DFT results

Formula, Space group, System, Functional, Result, observed
Cu3MnO4, Pnnm, -, r2SCAN, density 5.86 g/cm³; cohesive energy 4.45 eV/atom, -
rhombohedral Hf₁₀B₃Te₆, No. 166, -, r2SCAN+rVV10, computed band gap 0.00 eV, -
hexagonal GdIr₃B₂, No. 191, -, r2SCAN, energy of formation -0.73 eV per atom, -
HfGeN2, R3m, -, PBE, energy of formation -0.58 eV per atom, -
zinc-blende magnesium selenide, -, "gap: G0W0, wavelength: 589, thickness: 500", "r2SCAN+rVV10 with independent particles and G0W0's gap, at long wavelengths", long-wave refractive index by independent particles 1.99; long-wave birefringence by independent particles 0.000, "MgSe (halite type, Fm-3m): refractive index = 2.48 (at 589 nm)"
tetragonal CsHoS₂, No. 140, -, r2SCAN+rVV10, volume 31.7 Å³ per atom, -
tetragonal MnFe₄Al₂Si, No. 123, -, PBEsol, energy of formation -0.34 eV per atom, -
CaVF6, Fm-3m, element: K, r2SCAN+U, computed band gap once filled with K 1.76 eV, -
tetragonal CoV₂O₄, No. 141, -, r2SCANh, band gap by r2SCANh 1.85 eV; excess of the least direct gap over the band gap by r2SCANh 0.05 eV, -
monoclinic Tl₂MnCr₂O₆, No. 14, -, r2SCAN+rVV10, density 7.68 g/cm³; energy above competing phases 0 meV/atom; cohesive energy 4.89 eV/atom, -
MgAl2O3(TeO3), R-3, -, r2SCAN+rVV10, computed band gap 3.09 eV, -
rhombohedral NdTa₃S₆, No. 155, -, PBE, energy of formation -1.39 eV per atom, -